Relaxed structures from a DFT study of Mo on Si's site at the Si core of the basal 30° Shockley partial in SiC (P63mc)

They can include metastable forms and reference structures, such as a clean host or a free molecule. Learned potentials proposed many of the starting structures, and made any amorphous part.

The defect in the dipole's cell (C448MoSi447, charge +1, net moment 1 μB), relaxed in r2SCAN:
896
Lattice="19.1785 -20.1684 -0.681 18.2296 20.1684 0.7312 0 0 12.3107" pbc="T T T"
Si 11.868 0.265 0.046
Si 20.809 -2.199 0.129
C 15.394 -0.33 0.086
C 17.273 -17.955 0.196
Si 20.838 -17.332 0.197
C 20.892 -5.354 0.238
Si 19.099 -4.729 0.226
C 19.047 -2.834 0.156
C 24.412 -2.804 0.179
Si 15.488 -2.219 0.192
Si 26.171 -2.132 0.191
C 15.554 -15.433 0.289
C 20.888 -15.442 0.25
Si 19.115 -14.808 0.262
C 19.141 -12.913 0.292
C 24.501 -12.927 0.313
Si 15.585 -12.286 0.327
Si 20.925 -12.29 0.291
C 15.592 -10.403 0.326
C 20.931 -10.398 0.301
Si 17.368 -9.772 0.302
Si 22.711 -9.765 0.321
C 17.36 -7.879 0.283
C 22.703 -7.862 0.313
Si 15.58 -7.26 0.298
Si 20.914 -7.246 0.28
C 15.56 -5.376 0.27
Si 13.78 -4.756 0.311
Si 24.458 -4.702 0.273
C 13.74 -2.863 0.275
Si 10.25 -2.318 0.337
C 13.806 -12.903 0.367
C 10.257 -10.391 0.428
C 26.287 -10.403 0.382
Si 12.036 -9.773 0.377
Si 28.069 -9.772 0.449
C 12.033 -7.892 0.356
Si 10.253 -7.285 0.418
Si 26.277 -7.222 0.39
C 10.249 -5.414 0.421
C 26.269 -5.306 0.356
C 28.064 -7.852 0.474
Si 8.479 -4.785 0.496
C 8.487 -2.906 0.536
C 31.678 -5.346 0.598
Si 29.905 -4.715 0.556
Si 8.668 0.247 0.592
C 3.222 -2.845 0.667
C 30.024 -2.802 0.695
Si 5.001 -2.222 0.651
Si 31.817 -2.174 0.716
C 5.075 -0.327 0.749
C 31.892 -0.285 0.849
Si 3.328 0.313 0.779
Si 35.431 0.325 0.843
C 3.427 2.203 0.875
Si 7.051 2.787 0.938
Si 30.167 0.381 0.961
C 8.848 2.115 0.989
C 30.21 2.258 1.043
Si 33.746 2.851 0.968
C 7.09 4.685 0.996
Si 5.304 5.337 0.964
Si 7.111 7.858 1.039
Si 10.698 5.296 1.121
Si 32.02 5.378 1.074
C 10.69 7.212 1.123
Si 28.482 2.98 1.154
C 28.491 4.829 1.168
Si 26.709 5.423 1.243
C 26.708 7.298 1.233
Si 12.473 7.851 1.205
Si 28.488 7.906 1.174
C 12.464 9.755 1.215
Si 24.927 10.399 1.228
C 24.929 12.28 1.224
Si 12.475 12.919 1.249
C 24.998 2.252 1.318
C 12.497 4.684 1.258
C 23.182 4.752 1.322
Si 16.077 5.349 1.327
Si 21.403 5.373 1.342
C 16.053 7.246 1.283
C 21.384 7.264 1.309
Si 17.828 7.875 1.304
Si 23.154 7.897 1.285
C 17.819 9.765 1.292
C 23.15 9.776 1.266
Si 14.25 10.388 1.261
Si 19.598 10.398 1.293
C 14.254 12.292 1.282
C 19.605 12.292 1.3
Si 17.831 12.914 1.309
Si 23.16 12.908 1.27
C 17.856 14.804 1.341
C 23.175 14.791 1.301
Si 16.088 15.437 1.341
Si 21.413 15.431 1.338
Si 25.063 0.356 1.441
C 14.34 2.19 1.421
C 19.705 2.216 1.426
Si 12.524 2.785 1.353
Si 17.916 2.837 1.426
Si 23.22 2.866 1.372
C 17.865 4.726 1.358
C 16.14 17.335 1.405
Si 17.932 17.965 1.42
C 23.338 -0.298 1.524
Si 19.802 0.321 1.532
C 18.008 19.86 1.498
C 18.057 -0.321 1.572
Si 14.45 0.298 1.599
C 19.934 -17.958 1.723
Si 18.172 -17.326 1.743
C 16.391 -2.846 1.73
C 21.722 -2.824 1.691
Si 18.145 -2.21 1.683
Si 23.486 -2.181 1.687
C 12.662 -0.351 1.693
C 18.217 -15.438 1.796
Si 16.449 -14.803 1.828
Si 21.794 -14.815 1.798
C 21.819 -12.916 1.828
Si 18.252 -12.289 1.835
Si 23.606 -12.296 1.85
C 18.259 -10.402 1.839
Si 20.037 -9.769 1.837
C 14.694 -7.881 1.846
C 20.028 -7.872 1.821
Si 18.245 -7.253 1.814
C 18.222 -5.365 1.777
C 23.575 -5.337 1.814
Si 16.438 -4.739 1.791
Si 21.773 -4.72 1.771
C 27.218 -2.717 1.793
Si 12.827 -2.234 1.807
C 16.471 -12.912 1.857
Si 12.924 -12.273 1.917
C 12.927 -10.397 1.908
C 23.608 -10.397 1.866
Si 14.702 -9.77 1.867
Si 25.391 -9.764 1.912
C 25.384 -7.851 1.917
Si 12.912 -7.266 1.883
Si 23.591 -7.234 1.857
C 12.893 -5.38 1.866
Si 11.113 -4.758 1.944
Si 27.189 -4.66 1.895
Si 9.364 -9.774 1.976
C 9.362 -7.899 1.962
Si 7.59 -7.276 2.022
Si 28.965 -7.23 2.033
C 7.598 -5.401 2.045
C 28.974 -5.316 2.05
C 11.066 -2.832 1.95
Si 5.84 -4.75 2.106
Si 7.666 -2.259 2.117
Si 32.593 -4.721 2.167
C 5.877 -2.856 2.164
C 32.661 -2.823 2.249
Si 2.353 -2.208 2.218
Si 29.06 -2.144 2.186
C 7.827 -0.367 2.195
Si 34.455 -2.198 2.279
C 2.423 -0.313 2.295
Si 0.673 0.32 2.319
Si 6.027 0.287 2.278
C 34.53 -0.303 2.372
Si 32.778 0.34 2.418
Si 27.629 0.556 2.376
C 6.126 2.175 2.445
Si 4.346 2.82 2.43
C 29.276 -0.284 2.476
C 32.851 2.225 2.505
C 4.395 4.713 2.488
Si 9.781 2.727 2.619
Si 31.102 2.875 2.583
C 9.791 4.646 2.625
C 31.128 4.756 2.622
Si 8.001 5.308 2.559
C 8.008 7.222 2.583
C 27.62 2.373 2.715
Si 29.371 5.423 2.7
C 29.377 7.297 2.706
Si 9.792 7.848 2.651
C 9.787 9.756 2.677
Si 11.57 10.39 2.745
Si 25.849 2.922 2.829
C 25.827 4.792 2.8
Si 13.395 5.329 2.798
Si 24.053 5.399 2.846
C 13.375 7.232 2.759
C 18.721 7.255 2.85
C 24.043 7.282 2.821
Si 15.155 7.865 2.81
Si 20.494 7.884 2.846
Si 25.817 7.905 2.778
C 15.144 9.76 2.806
C 20.487 9.77 2.83
C 25.815 9.777 2.759
Si 16.927 10.393 2.829
Si 22.263 10.402 2.81
C 11.569 12.302 2.771
C 16.933 12.291 2.843
C 22.269 12.29 2.812
Si 15.157 12.913 2.832
Si 20.498 12.914 2.84
C 11.607 2.136 2.895
C 22.355 2.23 2.929
Si 15.238 2.824 2.949
C 15.191 4.714 2.866
C 20.527 4.736 2.893
Si 18.744 5.361 2.889
C 15.183 14.807 2.864
C 20.519 14.801 2.871
Si 18.754 15.435 2.89
C 18.8 17.33 2.949
C 26.049 -0.249 2.992
Si 22.439 0.337 3.045
C 17.037 2.206 2.974
Si 20.574 2.849 2.951
C 15.402 -0.334 3.13
C 20.696 -0.311 3.09
Si 17.146 0.311 3.086
C 19.045 -2.834 3.236
Si 20.806 -2.199 3.209
C 17.274 -17.955 3.274
Si 20.84 -17.332 3.273
C 20.889 -15.442 3.328
Si 19.116 -14.808 3.339
C 15.561 -5.376 3.344
C 20.891 -5.355 3.317
Si 19.099 -4.729 3.305
Si 24.473 -4.693 3.348
C 13.741 -2.867 3.332
C 24.447 -2.789 3.251
Si 15.488 -2.222 3.256
Si 26.231 -2.118 3.27
Si 11.791 0.254 3.294
C 15.555 -15.432 3.368
C 13.807 -12.902 3.445
C 19.141 -12.913 3.369
C 24.499 -12.924 3.39
Si 15.586 -12.286 3.403
Si 20.925 -12.29 3.368
C 15.592 -10.403 3.4
C 20.931 -10.399 3.378
Si 17.368 -9.772 3.378
Si 22.711 -9.766 3.399
C 12.033 -7.893 3.434
C 17.36 -7.88 3.358
C 22.702 -7.864 3.391
Si 15.581 -7.261 3.375
Si 20.913 -7.246 3.359
C 26.281 -5.298 3.425
Si 13.781 -4.758 3.383
C 10.256 -10.389 3.507
C 26.287 -10.404 3.459
Si 12.036 -9.773 3.453
Si 28.069 -9.772 3.526
Si 10.253 -7.286 3.486
Si 26.282 -7.215 3.463
C 10.248 -5.416 3.492
C 28.065 -7.855 3.55
Si 8.477 -4.791 3.585
Si 29.898 -4.702 3.629
C 8.474 -2.917 3.646
Si 10.229 -2.317 3.597
C 31.675 -5.348 3.675
C 3.223 -2.844 3.739
C 29.945 -2.803 3.711
Si 5.003 -2.221 3.72
Si 31.762 -2.183 3.786
C 5.085 -0.327 3.793
Si 3.333 0.312 3.836
Si 8.594 0.262 3.841
C 31.866 -0.29 3.942
Si 35.432 0.325 3.923
C 3.43 2.202 3.949
Si 30.112 0.361 4.025
Si 7.037 2.802 4.023
Si 33.747 2.851 4.047
Si 5.3 5.342 4.043
C 8.813 2.139 4.085
C 30.208 2.245 4.12
C 7.083 4.695 4.075
Si 7.111 7.858 4.117
C 10.218 -0.507 4.16
Si 28.476 2.934 4.238
C 28.487 4.805 4.249
Si 10.7 5.296 4.195
Si 32.022 5.38 4.154
C 10.691 7.212 4.198
C 12.503 4.689 4.329
Si 26.712 5.418 4.321
C 26.71 7.295 4.311
Si 12.473 7.851 4.282
Si 28.487 7.909 4.253
C 12.465 9.754 4.292
C 23.15 9.776 4.344
Si 14.25 10.388 4.339
Si 24.927 10.4 4.305
C 24.93 12.281 4.3
Si 12.475 12.921 4.326
Si 23.16 12.909 4.346
C 24.997 2.261 4.391
Si 12.537 2.796 4.424
Si 23.221 2.868 4.446
C 17.864 4.725 4.436
C 23.182 4.754 4.399
Si 16.075 5.348 4.405
Si 21.403 5.374 4.419
C 16.052 7.245 4.361
C 21.384 7.265 4.387
Si 17.828 7.875 4.382
Si 23.153 7.898 4.362
C 17.818 9.765 4.37
Si 19.598 10.398 4.37
C 14.254 12.291 4.36
C 19.605 12.292 4.378
Si 17.831 12.913 4.387
C 17.857 14.804 4.419
C 23.176 14.792 4.374
Si 16.089 15.437 4.42
Si 21.413 15.431 4.413
Si 25.105 0.372 4.498
C 14.357 2.191 4.493
C 19.702 2.215 4.505
Si 17.913 2.836 4.504
C 16.145 17.333 4.487
Si 17.934 17.964 4.5
C 23.359 -0.289 4.583
Si 19.791 0.321 4.611
C 18.008 19.86 4.578
C 12.847 -0.367 4.75
C 18.038 -0.32 4.653
Si 14.535 0.297 4.661
C 19.937 -17.96 4.8
Si 18.173 -17.327 4.821
Si 21.778 -4.718 4.846
C 16.379 -2.843 4.809
C 21.73 -2.821 4.763
Si 18.137 -2.209 4.761
Si 23.498 -2.174 4.752
C 18.218 -15.439 4.874
Si 16.449 -14.803 4.906
Si 21.791 -14.811 4.877
C 16.471 -12.911 4.935
C 21.817 -12.914 4.906
Si 18.252 -12.289 4.913
Si 23.606 -12.296 4.928
C 18.258 -10.402 4.917
C 23.609 -10.397 4.944
Si 14.707 -9.776 4.945
Si 20.036 -9.769 4.914
C 14.705 -7.894 4.924
C 20.026 -7.873 4.899
Si 18.242 -7.253 4.892
Si 23.593 -7.233 4.931
C 12.927 -5.419 4.944
C 18.218 -5.365 4.855
C 23.579 -5.336 4.885
Si 16.432 -4.738 4.869
C 27.198 -2.731 4.883
Si 12.872 -2.261 4.88
Si 12.924 -12.272 4.994
C 12.928 -10.396 4.985
Si 25.392 -9.763 4.988
C 9.365 -7.891 5.041
C 25.386 -7.849 4.991
Si 12.929 -7.286 4.961
Si 11.153 -4.838 5.018
Si 27.186 -4.661 4.974
C 11.167 -3.009 5.02
Si 9.366 -9.77 5.054
Si 7.589 -7.278 5.102
Si 28.964 -7.231 5.108
C 7.59 -5.406 5.126
C 28.972 -5.324 5.125
Si 5.83 -4.756 5.184
Si 32.589 -4.725 5.239
C 5.845 -2.87 5.244
Si 7.603 -2.251 5.199
Si 29.02 -2.145 5.225
C 32.644 -2.828 5.311
Si 2.361 -2.209 5.296
Si 34.444 -2.2 5.349
C 7.616 -0.358 5.296
C 2.442 -0.313 5.372
C 34.532 -0.305 5.446
Si 0.681 0.319 5.396
Si 5.931 0.303 5.369
C 29.163 -0.263 5.527
Si 32.782 0.335 5.48
C 6.102 2.189 5.525
Si 4.335 2.832 5.511
C 32.852 2.222 5.58
C 4.389 4.721 5.566
Si 8.003 5.309 5.635
Si 9.8 2.739 5.686
Si 31.101 2.867 5.65
C 9.797 4.653 5.701
C 31.128 4.752 5.697
C 8.008 7.221 5.661
Si 9.793 7.846 5.729
C 27.591 2.373 5.784
Si 29.373 5.424 5.768
C 13.374 7.229 5.838
C 29.378 7.297 5.78
C 9.787 9.754 5.754
C 25.816 9.779 5.837
Si 11.57 10.389 5.822
C 11.569 12.3 5.848
C 10.245 -0.515 5.899
Si 25.835 2.931 5.901
C 15.189 4.713 5.947
C 25.822 4.798 5.879
Si 13.393 5.325 5.879
Si 24.05 5.402 5.923
C 18.722 7.255 5.927
C 24.042 7.284 5.899
Si 15.154 7.864 5.888
Si 20.494 7.884 5.924
Si 25.817 7.906 5.855
C 15.144 9.758 5.884
C 20.487 9.77 5.908
Si 16.927 10.393 5.906
Si 22.263 10.403 5.888
C 16.933 12.29 5.92
C 22.27 12.291 5.889
Si 15.156 12.913 5.909
Si 20.498 12.915 5.917
C 15.182 14.807 5.941
C 20.521 14.802 5.949
C 25.946 -0.283 6.044
C 11.638 2.154 5.955
C 22.358 2.23 6.006
Si 15.234 2.823 6.029
Si 20.575 2.848 6.028
C 20.528 4.736 5.97
Si 18.745 5.361 5.966
Si 18.756 15.436 5.967
C 18.805 17.331 6.027
Si 22.448 0.337 6.109
Si 27.587 0.556 6.145
C 17.034 2.206 6.056
C 15.393 -0.33 6.241
C 20.702 -0.312 6.161
Si 11.868 0.265 6.201
Si 17.142 0.312 6.184
C 19.045 -2.834 6.309
C 24.425 -2.802 6.329
Si 15.488 -2.219 6.347
Si 20.806 -2.199 6.28
Si 26.196 -2.136 6.332
C 17.273 -17.956 6.351
Si 20.839 -17.332 6.353
C 15.554 -15.433 6.445
C 20.888 -15.442 6.406
Si 19.116 -14.808 6.417
C 19.141 -12.913 6.447
Si 20.925 -12.29 6.447
C 17.36 -7.879 6.438
Si 20.914 -7.246 6.434
C 15.56 -5.376 6.425
C 20.892 -5.355 6.391
Si 19.099 -4.729 6.38
Si 24.465 -4.699 6.424
C 13.74 -2.863 6.43
C 13.806 -12.903 6.523
C 24.501 -12.927 6.468
Si 15.585 -12.287 6.482
C 15.592 -10.403 6.481
C 20.931 -10.399 6.456
C 26.286 -10.406 6.536
Si 12.036 -9.773 6.532
Si 17.368 -9.772 6.457
Si 22.711 -9.765 6.475
C 12.033 -7.892 6.512
C 22.703 -7.863 6.467
Si 15.58 -7.261 6.453
Si 26.28 -7.218 6.54
C 26.276 -5.303 6.503
Si 13.78 -4.756 6.466
Si 10.25 -2.318 6.492
C 10.257 -10.391 6.584
Si 28.069 -9.774 6.602
C 28.063 -7.861 6.626
Si 10.253 -7.285 6.573
C 10.249 -5.414 6.577
Si 8.479 -4.785 6.651
Si 29.896 -4.707 6.691
C 8.487 -2.906 6.691
Si 8.668 0.247 6.747
C 31.674 -5.351 6.752
C 3.223 -2.845 6.823
C 29.941 -2.806 6.75
Si 5.001 -2.222 6.807
Si 31.759 -2.191 6.848
C 5.075 -0.327 6.905
Si 3.329 0.313 6.934
C 31.881 -0.298 7
Si 35.429 0.324 6.996
C 3.427 2.203 7.03
Si 30.145 0.346 7.075
C 8.848 2.115 7.144
Si 7.051 2.787 7.093
Si 33.745 2.849 7.122
Si 5.304 5.337 7.12
C 30.202 2.24 7.19
C 7.09 4.685 7.151
Si 32.02 5.377 7.23
Si 7.111 7.857 7.194
Si 28.479 2.973 7.303
C 28.491 4.826 7.323
Si 10.698 5.295 7.277
C 10.69 7.212 7.278
Si 28.488 7.906 7.33
C 12.497 4.684 7.413
Si 26.709 5.422 7.397
C 16.053 7.246 7.438
C 26.709 7.297 7.388
Si 12.473 7.851 7.36
Si 23.153 7.897 7.44
C 12.465 9.753 7.37
C 17.819 9.765 7.447
C 23.15 9.776 7.422
Si 14.25 10.387 7.416
Si 19.598 10.398 7.448
Si 24.927 10.399 7.384
C 14.254 12.29 7.437
C 24.929 12.28 7.379
Si 12.474 12.918 7.402
Si 23.16 12.908 7.426
C 24.996 2.253 7.47
Si 12.524 2.785 7.508
Si 23.219 2.867 7.526
C 17.865 4.726 7.513
C 23.182 4.753 7.477
Si 16.077 5.349 7.482
Si 21.403 5.373 7.497
C 21.384 7.264 7.465
Si 17.828 7.875 7.459
C 19.605 12.292 7.455
Si 17.831 12.914 7.464
C 17.856 14.804 7.496
C 23.176 14.791 7.457
Si 16.087 15.437 7.495
Si 21.413 15.431 7.493
Si 25.061 0.357 7.584
C 14.34 2.19 7.577
C 19.705 2.216 7.582
Si 17.916 2.837 7.581
C 16.139 17.333 7.559
Si 17.931 17.964 7.575
C 18.056 -0.322 7.728
C 23.334 -0.298 7.675
Si 19.802 0.321 7.687
C 18.007 19.859 7.653
C 21.715 -2.824 7.84
Si 18.145 -2.21 7.838
Si 23.476 -2.182 7.825
C 12.662 -0.351 7.849
Si 14.451 0.298 7.754
C 19.934 -17.959 7.878
Si 18.172 -17.326 7.898
C 18.222 -5.365 7.932
Si 16.438 -4.739 7.946
Si 21.772 -4.72 7.923
C 16.39 -2.846 7.885
C 18.217 -15.439 7.951
Si 16.449 -14.803 7.982
Si 21.794 -14.815 7.954
C 16.471 -12.912 8.012
C 21.818 -12.916 7.984
Si 18.252 -12.289 7.991
Si 23.606 -12.296 8.005
C 18.259 -10.402 7.995
C 23.608 -10.398 8.021
Si 14.702 -9.771 8.023
Si 20.037 -9.769 7.992
C 14.693 -7.881 8.002
C 20.028 -7.872 7.976
Si 12.912 -7.266 8.039
Si 18.245 -7.253 7.969
Si 23.591 -7.236 8.009
C 12.893 -5.38 8.022
C 23.573 -5.339 7.963
Si 27.183 -4.664 8.045
C 27.196 -2.726 7.953
Si 12.827 -2.234 7.962
Si 12.924 -12.274 8.072
C 12.927 -10.398 8.063
Si 9.364 -9.774 8.131
Si 25.39 -9.766 8.064
C 9.362 -7.899 8.118
C 25.383 -7.853 8.067
Si 11.113 -4.758 8.099
C 11.066 -2.832 8.106
Si 7.59 -7.276 8.178
Si 28.962 -7.238 8.18
C 7.598 -5.401 8.201
C 28.969 -5.331 8.192
Si 5.84 -4.75 8.261
Si 32.589 -4.729 8.313
C 5.878 -2.856 8.32
Si 7.666 -2.259 8.273
Si 29.035 -2.156 8.263
C 32.642 -2.829 8.384
Si 2.353 -2.208 8.373
Si 34.446 -2.2 8.424
C 7.827 -0.367 8.351
Si 6.027 0.287 8.433
C 2.422 -0.313 8.45
C 34.527 -0.305 8.525
Si 0.673 0.32 8.474
Si 27.628 0.549 8.505
C 29.269 -0.301 8.628
Si 32.774 0.334 8.557
C 6.127 2.175 8.6
Si 4.346 2.82 8.586
C 4.395 4.713 8.643
C 32.848 2.22 8.656
Si 31.096 2.864 8.726
Si 8.001 5.308 8.714
C 8.008 7.221 8.739
Si 9.781 2.727 8.774
C 9.791 4.646 8.78
C 31.126 4.749 8.775
Si 9.792 7.847 8.807
C 9.786 9.755 8.833
C 27.618 2.365 8.866
Si 29.371 5.419 8.853
C 13.375 7.231 8.915
C 29.377 7.295 8.861
Si 25.817 7.904 8.933
C 25.815 9.777 8.915
Si 11.57 10.388 8.899
C 11.569 12.298 8.926
Si 25.849 2.92 8.98
C 15.191 4.714 9.022
C 20.527 4.736 9.048
C 25.827 4.79 8.955
Si 13.395 5.328 8.954
Si 18.744 5.361 9.045
Si 24.053 5.398 9
C 18.721 7.255 9.005
C 24.043 7.281 8.977
Si 15.155 7.864 8.965
Si 20.494 7.884 9.001
C 15.145 9.758 8.961
C 20.486 9.77 8.985
Si 16.927 10.392 8.984
Si 22.263 10.402 8.965
C 16.934 12.29 8.998
C 22.269 12.29 8.967
Si 15.157 12.911 8.986
Si 20.498 12.914 8.995
C 15.182 14.806 9.018
C 20.519 14.801 9.026
Si 18.754 15.435 9.044
C 26.04 -0.247 9.136
C 11.607 2.136 9.051
C 17.037 2.206 9.129
C 22.355 2.23 9.084
Si 15.238 2.824 9.104
Si 20.574 2.848 9.106
C 18.8 17.329 9.103
C 20.696 -0.312 9.245
Si 17.147 0.311 9.242
Si 22.439 0.336 9.197
C 15.402 -0.334 9.285
C 17.273 -17.955 9.428
Si 20.839 -17.332 9.428
C 19.044 -2.834 9.391
C 24.411 -2.793 9.391
Si 15.489 -2.222 9.412
Si 20.805 -2.199 9.362
Si 26.173 -2.116 9.381
Si 11.791 0.254 9.45
C 15.554 -15.433 9.521
C 20.889 -15.442 9.483
Si 19.116 -14.808 9.494
C 19.141 -12.913 9.525
C 24.499 -12.924 9.546
Si 20.925 -12.29 9.524
C 20.931 -10.399 9.534
Si 17.368 -9.772 9.534
C 17.361 -7.879 9.514
C 22.702 -7.864 9.546
Si 15.581 -7.261 9.53
Si 20.914 -7.246 9.513
C 15.561 -5.376 9.5
C 20.891 -5.355 9.471
Si 13.781 -4.758 9.539
Si 19.098 -4.729 9.46
Si 24.46 -4.696 9.496
C 13.741 -2.867 9.487
C 13.807 -12.903 9.599
Si 15.586 -12.287 9.558
C 15.592 -10.404 9.556
C 26.287 -10.404 9.614
Si 12.036 -9.774 9.608
Si 22.711 -9.766 9.554
C 12.033 -7.893 9.589
Si 10.253 -7.286 9.641
Si 26.276 -7.225 9.614
C 10.248 -5.416 9.647
C 26.267 -5.311 9.571
C 10.256 -10.39 9.662
Si 28.069 -9.773 9.682
C 28.064 -7.853 9.706
Si 8.477 -4.791 9.74
Si 29.905 -4.747 9.749
C 31.682 -5.362 9.829
C 8.475 -2.917 9.802
C 29.974 -2.86 9.769
Si 10.229 -2.317 9.753
C 3.223 -2.844 9.894
Si 5.003 -2.221 9.876
Si 31.786 -2.179 9.93
C 5.084 -0.327 9.948
Si 3.333 0.312 9.991
Si 8.594 0.262 9.997
C 31.872 -0.294 10.094
Si 35.431 0.324 10.074
C 3.43 2.202 10.105
Si 30.125 0.351 10.163
C 8.813 2.139 10.241
Si 7.037 2.802 10.178
Si 33.746 2.85 10.197
C 7.082 4.695 10.23
Si 5.3 5.342 10.198
C 10.218 -0.507 10.315
C 30.207 2.237 10.272
Si 32.021 5.377 10.306
Si 7.111 7.858 10.272
Si 28.475 2.927 10.388
C 28.486 4.799 10.404
Si 10.7 5.296 10.351
C 10.69 7.212 10.354
Si 12.473 7.85 10.438
Si 28.487 7.908 10.408
C 12.465 9.754 10.448
C 24.998 2.261 10.546
C 12.503 4.689 10.484
Si 26.712 5.416 10.475
C 16.052 7.245 10.516
C 21.384 7.265 10.542
C 26.71 7.293 10.466
Si 17.828 7.875 10.537
Si 23.154 7.897 10.517
C 17.818 9.765 10.525
C 23.15 9.776 10.499
Si 14.251 10.385 10.494
Si 19.598 10.398 10.526
Si 24.927 10.4 10.461
C 14.256 12.287 10.515
C 19.605 12.292 10.533
C 24.93 12.281 10.456
Si 12.479 12.91 10.479
Si 17.831 12.913 10.542
Si 23.16 12.909 10.501
C 23.176 14.792 10.53
Si 25.104 0.373 10.648
C 14.357 2.191 10.649
Si 12.537 2.795 10.58
Si 23.221 2.867 10.601
C 17.864 4.725 10.591
C 23.182 4.753 10.555
Si 16.075 5.348 10.56
Si 21.403 5.374 10.575
C 17.856 14.804 10.574
Si 16.088 15.436 10.573
Si 21.413 15.431 10.569
C 16.14 17.333 10.635
C 23.359 -0.29 10.739
C 19.703 2.215 10.661
Si 17.913 2.835 10.659
Si 17.932 17.964 10.652
C 18.007 19.859 10.732
C 18.039 -0.32 10.809
Si 14.536 0.297 10.816
Si 19.792 0.32 10.767
C 21.724 -2.821 10.92
Si 18.138 -2.209 10.917
Si 23.488 -2.174 10.904
C 12.847 -0.367 10.905
C 19.936 -17.96 10.955
Si 18.172 -17.327 10.975
C 18.217 -15.439 11.029
Si 21.791 -14.811 11.032
Si 18.243 -7.253 11.047
C 18.219 -5.364 11.011
C 23.576 -5.336 11.041
Si 16.433 -4.737 11.025
Si 21.775 -4.718 11.002
C 16.38 -2.843 10.965
C 27.062 -2.769 10.985
Si 12.872 -2.261 11.036
Si 16.449 -14.803 11.06
C 16.471 -12.911 11.09
C 21.817 -12.914 11.062
Si 12.924 -12.272 11.148
Si 18.252 -12.289 11.068
Si 23.605 -12.296 11.083
C 12.928 -10.396 11.14
C 18.258 -10.402 11.072
C 23.608 -10.397 11.1
Si 14.707 -9.776 11.1
Si 20.037 -9.769 11.07
Si 25.391 -9.764 11.144
C 14.705 -7.894 11.079
C 20.027 -7.872 11.054
C 25.384 -7.85 11.148
Si 12.929 -7.286 11.116
Si 23.592 -7.234 11.087
C 12.927 -5.419 11.099
Si 27.143 -4.69 11.123
Si 9.366 -9.77 11.209
C 9.365 -7.891 11.196
Si 11.153 -4.837 11.173
C 11.167 -3.008 11.175
Si 7.589 -7.278 11.257
Si 28.96 -7.23 11.265
C 7.59 -5.406 11.281
C 28.964 -5.292 11.279
Si 5.83 -4.756 11.339
Si 32.592 -4.727 11.392
C 5.845 -2.87 11.399
Si 7.603 -2.251 11.354
Mo 28.984 -2.194 11.389
C 32.65 -2.826 11.464
Si 2.36 -2.209 11.45
Si 34.453 -2.199 11.501
C 7.616 -0.358 11.451
C 2.441 -0.313 11.527
Si 5.93 0.303 11.524
C 34.534 -0.304 11.601
Si 0.681 0.319 11.551
Si 32.788 0.341 11.634
C 29.191 -0.215 11.727
C 6.102 2.189 11.681
C 32.852 2.224 11.733
Si 4.335 2.832 11.666
C 4.389 4.721 11.721
Si 9.8 2.74 11.842
Si 31.103 2.869 11.802
Si 8.003 5.309 11.791
C 8.008 7.222 11.817
C 27.593 2.371 11.943
C 9.797 4.653 11.857
C 31.128 4.752 11.851
Si 29.372 5.423 11.922
C 29.378 7.296 11.935
Si 9.793 7.846 11.884
C 9.786 9.756 11.911
C 25.823 4.797 12.034
Si 13.393 5.325 12.035
C 13.374 7.229 11.994
Si 15.154 7.863 12.043
Si 25.818 7.905 12.01
C 15.144 9.758 12.04
C 25.816 9.779 11.992
Si 11.568 10.39 11.978
Si 22.263 10.403 12.043
C 11.566 12.305 12.004
C 22.27 12.291 12.044
C 10.245 -0.515 12.054
C 11.638 2.154 12.11
Si 25.834 2.931 12.057
C 15.189 4.713 12.103
C 20.528 4.735 12.125
Si 18.745 5.361 12.122
Si 24.05 5.401 12.078
C 18.722 7.255 12.082
C 24.042 7.284 12.054
Si 20.494 7.884 12.079
C 20.487 9.77 12.063
Si 16.927 10.392 12.062
C 16.933 12.29 12.076
Si 15.157 12.912 12.064
Si 20.498 12.915 12.073
C 15.183 14.806 12.096
C 20.521 14.802 12.104
Si 18.755 15.436 12.122
C 25.944 -0.284 12.2
C 17.034 2.206 12.211
C 22.359 2.229 12.162
Si 15.234 2.823 12.185
Si 20.576 2.848 12.184
C 18.803 17.331 12.181
C 20.704 -0.312 12.318
Si 17.142 0.312 12.34
Si 22.451 0.336 12.266
Si 27.571 0.567 12.344
